Computed values

compound & space group & case & theory & remark & result \\
\hline
complex of one oxygen vacancy and 2 hydrogen atoms near the a-Al$_2$O$_3$/a-InGaZnO$_4$ interface & - & 2.4 Å from interface 1 on the amorphous InGaZnO$_4$ side & hybrid DFT (HSE06) & one site in one model; a nearby site is lower; a lower state of another sort isn't counted; a lower structure may be missing; the passivant doesn't stay bonded at the defect; includes a wider rearrangement of the stack; not checked against measurements & passivation reaction energy (negative if exothermic) exchanging atoms with H2 molecules (Fermi level at mid-gap of amorphous InGaZnO4) -3.54 eV \\
diamond cubic Si & Fd-3m & Al on Si's site next to interstitial Ni, charge 0, spin 1/2, about Cs symmetry, nucleus: Si with 4 Si at 2.36 Å, 5.88 Å from the atom with the most spin, mean of 2 alike & hybrid DFT (HSE06) & - & net spin on the atom (in its Voronoi cell) 0.015 electrons; net s spin on the atom (in its PAW sphere) 0.001 electrons; net p spin on the atom (in its PAW sphere) 0.006 electrons; net d spin on the atom (in its PAW sphere) 0.001 electrons \\
Al$_3$AuLa & I4mm & r2SCAN-relaxed structure & DFT-PBEsol & - & product ρλ of resistivity and mean free path (constant mean free path, along a) 22.0 ×10⁻¹⁶ Ω m²; product ρλ of resistivity and mean free path (constant mean free path, along c) 23.6 ×10⁻¹⁶ Ω m²; product ρλ of resistivity and mean free path (constant mean free path, from the conductivity's mean over directions) 22.5 ×10⁻¹⁶ Ω m² \\
nitrogen substituting for oxygen in amorphous indium gallium oxide with In:Ga = 3:1 & - & at an O site with original bond lengths of 1.84 and 1.88 Å (Ga–O) and 2.18 Å (In–O) & DFT (r2SCAN) & a learned potential made the glass; not checked against measurements, and a related check on crystals missed; one site in one model & transition level above valence band (+1/-1) 0.96 eV \\
Al(CH$_3$)$_3$I* dissociation into Al(CH$_3$)$_2$I* and CH$_3$* on the Al/Sc-terminated Al$_3$Sc(111) surface & - & - & harmonic transition-state theory on rev-vdW-DF2 & this method missed its lab check on barriers; an adsorbate has partly split; no saddle, as the path falls straight to the products & log10 of the forward rate constant in s⁻¹ (200 °C) 7.0; log10 of the forward rate constant in s⁻¹ (300 °C) 7.9; log10 of the forward rate constant in s⁻¹ (400 °C) 8.5 \\
rhodium aluminide & Pm$\bar{3}$m & freestanding 3.13-nm-thick (100)-oriented thin film, 21-layer slab, Al-terminated on both sides & RPBE on rescaled r²SCAN geometries & not checked against measurements & excess energy over the bulk crystal (0 K, surplus atoms referred to Al metal) 0.081 eV/atom; excess energy per nominal surface area (0 K, surplus atoms referred to Al metal) 1.50 J/m² \\
w-aluminum nitride & - & (N$_{i}$ + Si$_{Al}$) complex, lowest-energy configuration for each charge state & DFT (r2SCAN) & not checked against measurements & relaxation volume (charge +1, Fermi level at the valence band top) 7.5 Å³; relaxation volume (charge +1, Fermi level at the conduction band bottom) 14.2 Å³; slope of the formation energy with tensile biaxial strain in the (001) plane (charge +1, Fermi level at the valence band top) -117 meV/%; slope of the formation energy with tensile strain under uniaxial stress along [100] (charge +1, Fermi level at the valence band top, minimum over orientations) -89 meV/%; slope of the formation energy with tensile strain under uniaxial stress along [100] (charge +1, Fermi level at the valence band top, maximum over orientations) 52 meV/% \\
c-boron nitride & - & S$_{N}$ center, μ$_i$ = μ$_i$(pure element) for every species & rev-vdW-DF2 with HSE06 band edges & not converged with the cell's size; not checked against measurements & formation energy with Fermi level in mid gap 5.98 eV; most stable charge with Fermi level in mid gap 1 e \\